PtSe2Br6 [P-1]; HSE06 hybrid DFT; calculated Eg^dir 1.90 eV
Ho3Cu4Sn4 [C2/m]; r2SCAN meta-GGA; formation energy from the elements -0.55 eV per atom
FeBe4Al [F-43m], double counting: fixed, kelvin: 600; PBEsol+DMFT at 600 K with a fixed double counting, paramagnetic; DMFT gap in the paramagnetic phase 0.0 eV; mass enhancement m*/m from DFT+DMFT 1.5; DMFT Sommerfeld coefficient per mole of formula units 15.1 mJ/(mol K²); largest screened local moment along one axis from paramagnetic DMFT 0.5 μB; maximum instantaneous local moment along a single axis (DMFT) 1.69 μB
NaZn2InS4 [R-3m]; r2SCAN meta-GGA; mean atomic volume 20.4 Å³/atom
Ca4Mn2RuO9 [R3]; r²SCAN+U; formation energy from the elements -2.49 eV per atom
Ti3Cu2As4 [P-3m1]; r2SCAN meta-GGA; crystal density 6.29 g/cm³; formation energy with respect to competing phases 14 meV/atom; cohesive energy per atom 4.39 eV per atom; N(EF) 0.37 per eV per atom
UN [R-3m]; r2SCAN meta-GGA; crystal density 14.14 g/cm³; cohesive energy per atom 6.64 eV per atom; N(EF) 0.604 per eV per atom [observed: UN (cubic, Fm-3m): density = 14.32 g/cm³, cohesive energy = 6.68 eV per atom (atomization enthalpy at 298 K, thermochemical cycle)]
TlCuFe2S4 [Cm]; r2SCAN meta-GGA; mean atomic volume 24.9 Å³/atom